Al2MoSc (space group Immm); r2SCAN; average Sc Bader charge: 1.36 e; average Mo Bader charge: -1.29 e; average Al Bader charge: -0.04 e
BaAg2Cl6 (space group Immm); r2SCAN+rVV10; average Ag Bader charge: 0.82 e; average Ba Bader charge: 1.64 e; average Cl Bader charge: -0.55 e
Ta5GeB2 (space group I4/mcm); r2SCAN; average Ta Bader charge: 0.87 e; average Ge Bader charge: -1.49 e; average B Bader charge: -1.44 e
Ni4ZnSb (space group C2/m); r2SCAN; average Ni Bader charge: -0.13 e; average Zn Bader charge: 0.31 e; average Sb Bader charge: 0.23 e
Sr2EuTeO6 (space group P21/c); r2SCAN; average Sr Bader charge: 1.62 e; average Eu Bader charge: 1.68 e; average Te Bader charge: 3.25 e; average O Bader charge: -1.36 e
InNi9Ti2 (space group P4/mmm); r2SCAN; average Ti Bader charge: 1.45 e; average Ni Bader charge: -0.38 e; average In Bader charge: 0.54 e
C4H11BBrF4N (space group P2_1/m); r2SCAN+rVV10; average C Bader charge: 0.22 e; average H Bader charge: 0.11 e; average B Bader charge: 2.52 e; average N Bader charge: -1.04 e; average Br Bader charge: -0.06 e; average F Bader charge: -0.87 e
FeCu6GeS8 (space group F-43m); r2SCAN; average Cu Bader charge: 0.62 e; average Fe Bader charge: 1.15 e; average Ge Bader charge: 1.36 e; average S Bader charge: -0.78 e
Ru5Ta4Mg (space group P4/mmm); r2SCAN; average Mg Bader charge: 1.58 e; average Ta Bader charge: 1.26 e; average Ru Bader charge: -1.32 e
HgKPS4 (space group P2_1/m); r2SCAN+rVV10; average K Bader charge: 0.85 e; average Hg Bader charge: 0.69 e; average P Bader charge: 1.63 e; average S Bader charge: -0.79 e
Ba4N (space group P-1); r2SCAN+rVV10; average Ba Bader charge: 0.46 e; average N Bader charge: -1.85 e
ZrAlSr2S5 (space group Cmc2_1); r2SCAN; average Sr Bader charge: 1.54 e; average Al Bader charge: 2.34 e; average Zr Bader charge: 1.95 e; average S Bader charge: -1.47 e